DFT results

crystal	space group	system	functional	remark	result
ZrNi₅As	No. 123	on the lattice of ZrPd5As	AM05	-	DOS near E_F (about ±0.2 eV) 0.600 states/eV per atom
MgScTa	No. 156	-	r2SCAN	-	DOS near E_F (about ±0.2 eV) 0.486 states/eV per atom; ⟨v_F⟩ 3.252 10⁵ m/s; polarization-averaged intraband plasma energy 2.954 eV; ab-plane unscreened plasma frequency 3.483 eV; c-axis unscreened plasma energy 1.384 eV; direction-averaged ρλ 25.21 10⁻¹⁶ Ω m²
Ni₄ZnSb	No. 12	-	r2SCAN+rVV10	-	DOS near E_F (about ±0.2 eV) 0.619 states/eV per atom
RhPt₃	No. 139	-	HSE12s	-	DOS near E_F (about ±0.2 eV) 1.284 states/eV per atom; ⟨v_F⟩ 3.867 10⁵ m/s
MnP-type WP	Pnma	+2% biaxial strain in the (010) plane	HSE06	-	DOS near E_F (about ±0.2 eV) 0.307 states/eV per atom; total energy per atom referenced to zero strain 19.10 meV/atom; average in-plane stress (σ_xx + σ_yy)/2 (tensile > 0) 10.22 GPa
MnFeGa₂	No. 225	-	WC	-	DOS near E_F (about ±0.2 eV) 1.004 states/eV per atom; ⟨v_F⟩ 2.173 10⁵ m/s; spin polarisation of the electronic states near the Fermi level -20.77 %; largest atomic spin magnetic moment 2.805 μ_B
Fe7NiN2	I4/mmm	-	HSE06	-	DOS near E_F (about ±0.2 eV) 0.264 states/eV per atom; spin polarisation of the electronic states near the Fermi level -70.10 %; largest atomic spin magnetic moment 3.236 μ_B
TiNbC₂	No. 166	-	r2SCAN	-	DOS near E_F (about ±0.2 eV) 0.303 states/eV per atom; ⟨v_F⟩ 6.501 10⁵ m/s; polarization-averaged intraband plasma energy 5.926 eV; ab-plane unscreened plasma frequency 5.888 eV; c-axis unscreened plasma energy 6.000 eV; direction-averaged ρλ 9.781 10⁻¹⁶ Ω m²
MoP	No. 109	-	vdW-DF-cx	-	DOS near E_F (about ±0.2 eV) 0.608 states/eV per atom; ⟨v_F⟩ 3.960 10⁵ m/s
SrCu₂Al	No. 166	-	MS0	-	DOS near E_F (about ±0.2 eV) 0.456 states/eV per atom; ⟨v_F⟩ 6.808 10⁵ m/s
TiIrCoAl	No. 216	-	HSE06	-	DOS near E_F (about ±0.2 eV) 0.205 states/eV per atom; spin polarisation of the electronic states near the Fermi level 100 %; Hill shear modulus 110.4 GPa; Young's modulus (Voigt–Reuss–Hill average) 279.7 GPa; elastic constant C11 299.9 GPa; elastic constant C12 150.5 GPa
AlIn₃Te₄	No. 221	-	r2SCAN	doubtful	DOS near E_F (about ±0.2 eV) 0.374 states/eV per atom